Calculated properties

freestanding (110)-oriented monoclinic ZrO2 (P21/c) thin film with a thickness of 8 cation layers, after adsorption of 3 HF per 39 Å² on each of the two surfaces | one-shot HSE06 on r²SCAN+rVV10 orbitals and geometries (remark: not checked against measurements; sensitive to the arrangement of H) | ionisation energy change ΔIE from the bare film (bulk band-edge reference, two-face average) 1.93 eV
a free-standing (110) film of 6 cation layers cut from tetragonal (P42/nmc) HfO2, indexed on a 3.6 × 3.6 × 5.2 Å cell, with 2 HF taken up on each face per 26 Å² cell | HSE06 on r²SCAN+rVV10 geometries (remark: not checked against measurements; it may have no barrier to the lower form; the bare film was held to its symmetry; sensitive to the arrangement of H; only metastable) | ionisation energy change ΔIE from the bare film (bulk band-edge reference, two-face average) -0.81 eV
antipolar Pbca Hf0.5Zr0.5O2 (211) slab in vacuum (5 cation layers), Miller indices referred to a 10.0 × 5.2 × 5.1 Å cell, alternating Hf and Zr planes, 4 H2O adsorbed per 90 Å² cell on each surface | one-shot HSE06 on r²SCAN+rVV10 orbitals and geometries (remark: not checked against measurements; sensitive to the arrangement of H) | ionisation energy change ΔIE from the bare film (bulk band-edge reference, two-face average) -0.88 eV
a free-standing (101) film of 4 cation layers cut from anatase (I41/amd) TiO2, 2×1 cell, with 5 H2O taken up on each face per 39 Å² cell | one-shot HSE06 on r²SCAN+rVV10 orbitals and geometries (remark: not checked against measurements; some molecules are loosely bound and turn easily; sensitive to the arrangement of H) | ionisation energy change ΔIE from the bare film (bulk band-edge reference, two-face average) -0.79 eV
a free-standing (101) film of 6 cation layers cut from rutile (P42/mnm) SnO2, with 1 × (O replaced by NH) on each face per 27 Å² cell | one-shot HSE06 on r²SCAN+rVV10 orbitals and geometries (remark: not checked against measurements; sensitive to the arrangement of H) | ionisation energy change ΔIE from the bare film (bulk band-edge reference, two-face average) -0.98 eV
a free-standing (10-10) film of 6 cation layers cut from wurtzite (P63mc) ZnO, 2×1 cell, with 2 NH3 taken up on each face per 34 Å² cell | one-shot HSE06 on r²SCAN+rVV10 orbitals and geometries (remark: not checked against measurements; sensitive to the arrangement of H) | ionisation energy change ΔIE from the bare film (bulk band-edge reference, two-face average) -1.73 eV
theta-Al2O3 (100) slab model (space group C2/m, 6 cation layers, no substrate), 11.8 × 2.9 × 5.6 Å cell setting, 2×1 lateral supercell, uptake of 2 H2O per 33 Å² of each surface | one-shot HSE06 on r²SCAN+rVV10 orbitals and geometries (remark: not checked against measurements; sensitive to the arrangement of H) | ionisation energy change ΔIE from the bare film (bulk band-edge reference, two-face average) -1.00 eV
freestanding GaN thin film with (10-10) orientation and 6 cation layers derived from the wurtzite structure (P63mc), 2×1 slab model with a 33 Å² cross section, 3 H2O added to each of its two faces | one-shot HSE06 on r²SCAN+rVV10 orbitals and geometries (remark: not checked against measurements; some molecules are loosely bound and turn easily; sensitive to the arrangement of H) | ionisation energy change ΔIE from the bare film (bulk band-edge reference, two-face average) 0.28 eV